Simulation summary

Sr$_{2}$AgBi (space group Fm-3m, cubic)
functional: AM05
remark: doubtful: it includes the strain energy of another functional's geometry
ΔE relative to P4/mmm (form 1): -101.0 meV atom⁻¹

RhPdIn$_{2}$ (space group Fm-3m, cubic)
functional: LAK
remark: doubtful: it includes the strain energy of another functional's geometry
ΔE relative to P4/mmm (form 1): 8.78 meV atom⁻¹